A15 PdV3 by PBEsol -> bulk modulus 216 GPa
Bi6WO12 in R-3 by r2SCAN -> density 9.19 g/cm³, energy above competing phases 13 meV/atom, cohesive energy 4.47 eV/atom
SeTe3 in C2/m, (001) surface plane by r²SCAN+rVV10 -> work function 4.92 eV
Li2NiO7P2 in P21 by r²SCAN+U -> magnetic moment 0.00 μB/atom
MnFe2O4 in Imma by DFT (HSE06) -> band gap of the HSE06 run from which G0W0 starts 1.23 eV
Sb2TeSe2 in R3m by G0W0 with spin-orbit coupling -> calculated band gap 0.28 eV
gadolinium nickelate in Pnma, (001) surface plane by r2SCAN -> surface energy 1.51 J/m2
PbFe2(AsO4)2(OH)2 in C2/m by r²SCAN+U -> magnetic moment 0.00 μB/atom
Ir2O7Sr3 in P2/c, (100) surface plane by r2SCAN -> ionization potential 2.16 eV
Ba3Cl10Sr2 in R-3m by HSE06 -> calculated least direct gap 6.74 eV, density 3.34 g/cm³, energy above competing phases 5 meV/atom
Ga5Ti4Zn in P4/m, (211) surface plane by r2SCAN -> work function 4.39 eV
HoLiO8Pd6 in Pm-3 by r²SCAN+rVV10 -> density 8.35 g/cm³, energy above competing phases 13 meV/atom
In5Ir in I4/mcm by r²SCAN+rVV10 -> magnetic moment 0.00 μB/atom
HgCdTeSe in R3m by r²SCAN+rVV10 -> shear modulus 13 GPa, Young's modulus 37 GPa
Zn3BeTe4 in P-43m by G₀W₀@r²SCAN -> calculated excess of the least direct gap over the band gap by G0W0, before the exciton 0.00 eV
stannite Cu2CdSiTe4 in I-42m by r²SCAN+rVV10, quasi-harmonic to first order -> mean linear thermal expansion at 300 K by r2SCAN 8.9 10⁻⁶/K, mean linear thermal expansion from 300 to 1000 K by r2SCAN 9.3 10⁻⁶/K, mean Grüneisen parameter at 300 K by r2SCAN 1.04, thermal pressure coefficient at 300 K by r2SCAN 1.49 MPa/K
Be15Cu2Nb2 in R-3m by the RPA on the volume (on r²SCAN's orbitals) -> volume by the RPA 9.21 Å³ per atom
vacancy-ordered double perovskite Cs2SnCl6 in Fm-3m by r²SCAN+rVV10 -> density 3.65 g/cm³, energy above competing phases -95 meV/atom, cohesive energy 3.32 eV/atom
SC16 gallium monoarsenide, (100) surface plane by r2SCAN -> ionization potential 4.97 eV [experiment: GaAs (F-43m): ionisation energy = 5.4 eV (single crystal, (100) face, 298 K, photoemission yield spectroscopy)]
GePb2Se2Te in P3m1 by HSE06 -> calculated least direct gap 0.89 eV, calculated band gap with spin-orbit coupling 0.49 eV
Cl4In2Mg in Pbam by r2SCAN -> calculated band gap 1.88 eV
Ga3Mn in P42/mnm by r²SCAN, under hydrostatic pressure -> bulk modulus under hydrostatic pressure 80 GPa
Cr2Se4Ti in C2/m by r2SCAN -> bulk modulus 73 GPa
Ag8Pt in I4/mmm by r2SCAN -> magnetic moment 0.00 μB/atom